Computed values

rhombohedral As3 Sc8 Se1 Te3 (#166), neutral Se-on-As antisite, 30-atom simulation cell
functional: r2SCAN
mean density of states in a window of roughly ±0.4 eV centred on EF: 0.542 states/eV per atom